Computed values

With LAK on r2SCAN geometries, we obtain for an O atom (bonded to 2 In and 2 Zn; 3.30 Å from the defect) at interstitial H (charge +1; as a hydroxyl; nearest metals Zn at 2.4 Å, Zn at 2.5 Å, Zn at 2.5 Å, Zn at 2.5 Å and In at 2.6 Å) in amorphous In-Zn oxide (In:Zn = 1:3) (remark: such values missed their lab check; a learned potential made the glass; the sign means little, as η is near 1) a quadrupole coupling C_Q of ¹⁷O of 2.64 MHz.